Computed values

Q: What does MACE-MPA-0 (machine-learned potential) give for Cu3Sb2P4 (P-43m)?
A: The Voigt–Reuss–Hill shear modulus is 16.33 GPa, the Hill-averaged Young's modulus is 45.14 GPa, the c11 is 82.44 GPa, the c12 is 54.95 GPa, the c44 is 18.31 GPa and the Poisson's ratio (Voigt–Reuss–Hill average) is 0.383.

Q: What does PET-OMAD-S (machine-learned potential) give for monoclinic SnZn6SeTe6 (Cm)?
A: The lowest zone-centre optic mode frequency (negative when imaginary) is -47.43 cm-1.

Q: What does rigid-ion Morse (force field) give for monoclinic MgZn3O4 (Pm)?
A: The E − E(Pmn21 ordering) is 0.053 meV atom⁻¹.

Task: estimate the PBEsol+D3(BJ) result for trigonal Cd2AsCl (P3m1) (remark: doubtful: it relaxed to a cell whose proportions differ from the given one's by over 8%).
Answer: lowest zone-centre optic mode frequency (negative when imaginary) 23.52 cm-1